{"compound": "monoclinic indium oxyfluoride (InOF)", "space_group": "P21/c", "system": "with the lattice vectors of ScOF", "method": "PBEsol", "remark": "without LO-TO splitting", "highest-frequency Γ mode without LO–TO splitting [1/cm]": 743}
{"compound": "GaIn3As3Sb", "space_group": "Cm", "method": "PBEsol", "remark": "without LO-TO splitting", "highest-frequency Γ mode without LO–TO splitting [1/cm]": 242}